At the PBEsol + Landauer transport level, Cl at the Σ5 (001) twist grain boundary in fcc Cu (substituting for Cu, 1.56 solute atoms per nm²) (remark: the same calculation in r2SCAN missed its lab check on pure metals' clean boundaries; may not be converged) shows a segregation-induced change in GB specific resistance of 0.162 fΩ m², a RA of 0.322 fΩ m², a mean electron reflection probability of 26.3 % and an area-normalized Landauer conductance of 0.8180 ×10¹⁵ S/m².